{"compound": "Gd2Pd2In", "space_group": "P4/mbm", "system": "(100) surface, 3.8 Å film", "method": "HSE06", "net magnetization [μ_B/atom]": 2.93}
{"compound": "rhombohedral Cu2PdTi2Zn2 (10-11)", "space_group": "R-3m", "system": "3.6 Å thin film", "method": "HISS", "net magnetization [μ_B/atom]": 0.44}
{"compound": "orthorhombic CoFeNi5Pt", "space_group": "Immm", "method": "r2SCAN", "net magnetization [μ_B/atom]": 1.17}
{"compound": "CoNi2", "system": "(001) slab, approximately 10 Å thick", "method": "HSE03", "net magnetization [μ_B/atom]": 1.20}
{"compound": "orthorhombic Al2Fe3 (100)", "space_group": "Fdd2", "system": "8.6 Å thin film", "method": "HSE06", "remark": "doubtful: the cells may differ in a second way, such as a distortion that only some of them made, so their differences needn't come from the stated change", "net magnetization [μ_B/atom]": 1.59}
{"compound": "URu2Si2", "space_group": "I4/mmm", "system": "(100) surface, 8.2 Å film", "method": "N12", "remark": "not the ground state", "net magnetization [μ_B/atom]": 0.39}
{"compound": "trigonal CCrGaTa (11-20)", "space_group": "P-3m1", "system": "7.5 Å thin film", "method": "r2SCAN+rVV10", "net magnetization [μ_B/atom]": 0.55}
{"compound": "orthorhombic KO6Ru2Sc", "space_group": "Imm2", "method": "HSE06", "net magnetization [μ_B/atom]": 0.40}
{"compound": "monoclinic Br4CrLi", "space_group": "P2/m", "system": "2D sheet, 3-layer-thick film", "method": "r2SCAN+rVV10", "net magnetization [μ_B/atom]": 0.50}
{"compound": "tetragonal CoMnZn2 (100)", "space_group": "I4/mmm", "system": "5.5 Å thin film", "method": "PBEsol", "net magnetization [μ_B/atom]": 1.10}
{"compound": "Y2FeC2", "space_group": "C2/m", "system": "(010) surface, 10.0 Å film", "method": "r2SCAN+rVV10", "net magnetization [μ_B/atom]": 0.49}
{"compound": "Sc2Mn2Ga2C", "space_group": "C2/m", "system": "(010) surface, 6.6 Å film", "method": "r2SCAN", "net magnetization [μ_B/atom]": 0.84}
{"compound": "UAuSn", "space_group": "P63/mmc", "system": "(11-20) surface, 10.0 Å film", "method": "r2SCAN", "net magnetization [μ_B/atom]": 1.07}
{"compound": "orthorhombic Co4RuSi5", "space_group": "Cmmm", "method": "MS-B86bl", "net magnetization [μ_B/atom]": 0.33}
{"compound": "monoclinic AgCr2S4 (001)", "space_group": "C2/m", "system": "15.8 Å thin film", "method": "PBEsol", "net magnetization [μ_B/atom]": 0.71}
{"compound": "tetragonal Mg4O5V (001)", "space_group": "I4/m", "system": "6.4 Å thin film", "method": "r2SCAN", "remark": "not the ground state", "net magnetization [μ_B/atom]": 0.30}
{"compound": "monoclinic FeNb2S6", "space_group": "C2/m", "method": "rVV10", "net magnetization [μ_B/atom]": 0.23}
{"compound": "tetragonal Ni2PtRh (110)", "space_group": "P4mm", "system": "7.5 Å thin film", "method": "vdW-DF2", "net magnetization [μ_B/atom]": 0.49}
{"compound": "monoclinic FeNi6Pt2", "space_group": "C2/m", "method": "PBEsol", "net magnetization [μ_B/atom]": 0.77}
{"compound": "orthorhombic Pb2U (100)", "space_group": "Cmmm", "system": "4.5 Å thin film", "method": "LDA", "net magnetization [μ_B/atom]": 0.47}
{"compound": "orthorhombic Co2MnNi2Pt4", "space_group": "Immm", "method": "HSE06", "net magnetization [μ_B/atom]": 1.30}
{"compound": "orthorhombic Li2O6RuSn (100)", "space_group": "Pnn2", "system": "9.8 Å thin film", "method": "PBEsol", "net magnetization [μ_B/atom]": 0.10}
{"compound": "Hf3NSi", "system": "(110) slab, ≈10-Å-thick layer with the outermost Hf substituted by Ti, indices in the ordered crystal's lattice basis", "method": "HSE06", "net magnetization [μ_B/atom]": 0.11}
{"compound": "orthorhombic DyGaPt", "space_group": "Pnma", "method": "PBEsol", "net magnetization [μ_B/atom]": 1.57}